Si2CN4 (silicon carbodiimide nitride) (Aea2, #41), Mo_Si defect by HSE06 => d_min(Mo–N), q = +2 1.81 Å, Mo displacement from the ideal lattice site, charge state +2 0.05 Å, d_min(Mo–N), q = +1 1.87 Å, Mo displacement from the ideal lattice site, charge state +1 0.15 Å, d_min(Mo–N), q = 0 1.91 Å, Mo displacement from the ideal lattice site, charge state 0 0.27 Å